Calculated properties

Formula  Case  Functional  Remark  Nuclear quadrupole coupling constant C_Q of ⁷¹Ga [MHz]  η (EFG)
amorphous InGaZnO4 cooled from the melt at 3 K/ps  Ga atom (neighbours O at 1.88, 1.90, 1.92, 2.06 and 2.19 Å; nearest metal In at 2.95 Å; 3.43 Å from the defect) at an O vacancy (charge +2; the missing O was bonded to 2 In and 2 Ga; nearest metals Ga at 2.0 Å, Ga at 2.3 Å, In at 2.5 Å, In at 2.5 Å and Ga at 3.0 Å)  LAK on r²SCAN geometries  such values missed their lab check; a learned potential made the glass; the sign means little, as η is near 1  26.6  0.91